DFT results

Compound, Symmetry, System, Theory, Remark, Result
Ba2ZnWO6, Fm-3m, -, G0W0 with the Bethe-Salpeter equation (from r2SCAN), -, theoretical optical gap by G0W0 and the Bethe-Salpeter equation 3.94 eV; energy of the lowest direct exciton by G0W0 and the Bethe-Salpeter equation 4.00 eV; theoretical binding energy of the exciton that the optical gap counts 0.90 eV
Nb5Si3, "I4/mcm, #140", -, "r2SCAN, intrinsic part, bands filled at 300 K", two meshes differ by 31, spin Hall conductivity in r2SCAN with the spin along its own flow 15 ħ/e S/cm
K8Bi2Te, "Immm, #71", -, HSE06 with spin-orbit coupling, -, band gap by HSE06 with spin-orbit coupling 0.26 eV; inversion energy by HSE06 (negative if inverted) 0.33 eV
BaLu2O4, "Pnma, #62", -, DFT-r2SCAN, -, static dielectric constant 17.4
ordered Mg0.5Cd0.5SiP2, "I-4, #82", -, "derived from AMSET without the carriers' screening of phonons (r2SCAN's bands fitted to HSE06's, with spin-orbit coupling), and from the phonons' Boltzmann equation (r2SCAN)", -, peak figure of merit with electrons at 600 K for the lattice scaled from 300 K 0.137
(010)-oriented As2S5 surface, "P21/c, #14", -, r2SCAN+rVV10, -, surface energy 0.16 J/m2
HfSbTe, C2/m, temperature: 300, DFT-HSE06, "without scattering by electrons, k-mesh untested; metallic, and in good metals electrons carry most of the heat; the lattice part leaves out scattering by electrons, so may be too high", lattice thermal conductivity in its best direction at 300 K by the Boltzmann equation in HSE06 10.04 W/(m K); mean lattice thermal conductivity with one isotope of each element at 300 K by the Boltzmann equation in HSE06 9.42 W/(m K); lattice thermal conductivity along a at 300 K by the Boltzmann equation in HSE06 7.85 W/(m K); lattice thermal conductivity along b at 300 K by the Boltzmann equation in HSE06 9.41 W/(m K); lattice thermal conductivity along c at 300 K by the Boltzmann equation in HSE06 9.14 W/(m K)
BaAg3Al5, Cmcm, -, isotropic Eliashberg theory in r2SCAN, -, superconducting temperature by isotropic Eliashberg theory 0.7 K
SrZrTeO6, "P312, #149", -, a fit to the RPA's screening (on r2SCAN's bands), -, inverse range of the screening 1.38 Å⁻¹
PbLa3O6, "R-3, #148", -, DFT-HSE06, -, theoretical band gap 3.12 eV
Bi2AsSe, R-3m, (01-15) surface, r2SCAN+rVV10, perhaps lowered by a distortion, surface energy 0.34 J/m2
Ti3WC4, R-3m, (01-18) surface, DFT-r2SCAN, -, work function 3.96 eV
Mg2ZnN2, I4/mmm, -, DFT-r2SCAN, -, bulk modulus 121 GPa
Ti3V2Mn3, Immm, -, DFT-r2SCAN, -, volume 13.6 Å³/atom
ScHfSn, P63/mmc, -, DFT-r2SCAN, -, shear modulus 49 GPa; Young's modulus 126 GPa
diopside (CaMgSi2O6), -, -, DFT-r2SCAN, -, lattice thermal conductivity in its best direction at 300 K by the Boltzmann equation in r2SCAN 10.47 W/(m K)
ErBiCl6, "Amm2, #38", -, r2SCAN+rVV10, -, density 5.09 g/cm³; energy above competing phases 5 meV/atom
SrAuO2, "C2/m, #12", start: r²SCAN, GW (G0W0@r2SCAN), -, theoretical band gap 3.16 eV
Pd25Ge9, P-3, (10-12) surface, r2SCAN+rVV10, -, surface energy 1.75 J/m2
(110)-oriented Ti4WIr3 surface, "Im-3m, #229", -, DFT-PBEsol, -, surface energy 2.45 J/m2
Cu2GeTeSe2, "Imm2, #44", -, DFT-r2SCAN, -, width of the hyperbolic range of photon energy 0.00 eV; chroma C* 2; lightness L* 63; redness a* -2; yellowness b* -2; share of sunlight that a flat surface absorbs 64 %
KMgBO3, "P213, #198", -, DFT-r2SCAN, -, bulk modulus 62 GPa
Ta5W11, "Pm, #6", -, DFT-r2SCAN, -, bulk modulus 283 GPa
Th2C, R-3m, (0001) surface, DFT-r2SCAN, -, work function 3.47 eV
BaCu2O3, "Cmmm, #65", -, DFT-HSE06, -, "strength of the strongest infrared line in HSE06 1117 km/mol per formula unit; strength per volume of all the infrared lines in HSE06 37.20 km/mol per Å³; share of the strongest infrared line in the strength of all, in HSE06 33 %; highest vibration at Γ, without the longitudinal shift, in HSE06 590 cm⁻¹"
KTb2CuTe4, Cmcm, -, DFT-HSE06, -, "highest vibration at Γ, without the longitudinal shift, in HSE06 161 cm⁻¹; scattering efficiency of the strongest Raman line above 50 cm⁻¹ in HSE06 480.9 10⁻⁹ per cm and steradian; scattering efficiency of all the Raman lines above 50 cm⁻¹, longitudinal ones aside, in HSE06 2152.2 10⁻⁹ per cm and steradian; share of the strongest Raman line in the spectrum's area, in HSE06 22 %"
Sc4ZrN5, "Immm, #71", -, DFT-r2SCAN, -, "phonon-limited resistivity at 300 K along the best direction in r2SCAN, with any correction for spin-orbit coupling 13.34 μΩ cm"
(10-11)-oriented Nb5W3 surface, "R-3m, #166", -, DFT-r2SCAN, -, work function 3.51 eV
DyICl2, "Cmcm, #63", -, DFT-HSE06, 4f levels left out, theoretical least direct gap 3.57 eV
In2TeO6, "P321, #150", -, DFT-r2SCAN, -, density 6.76 g/cm³; energy above competing phases -96 meV/atom; cohesive energy 4.26 eV/atom
BeAl2Te4, "I-4, #82", -, DFT-r2SCAN, -, lattice thermal conductivity along a at 300 K by the Boltzmann equation in r2SCAN 9.93 W/(m K); lattice thermal conductivity along b at 300 K by the Boltzmann equation in r2SCAN 9.93 W/(m K); lattice thermal conductivity along c at 300 K by the Boltzmann equation in r2SCAN 9.79 W/(m K); free path beyond which half of the heat is carried at 300 K by the Boltzmann equation in r2SCAN 90.4 nm; mean lattice thermal conductivity with one isotope of each element at 300 K by the Boltzmann equation in r2SCAN 10.71 W/(m K); share of the heat-carrying phonons' scattering that is by four-phonon collisions at 300 K by the Boltzmann equation in r2SCAN 7.9 %
antiperovskite Mn3NiN, -, -, DFT-r2SCAN, -, density 6.75 g/cm³; energy above competing phases 53 meV/atom; cohesive energy 4.19 eV/atom; states at Fermi level 0.56 per eV per atom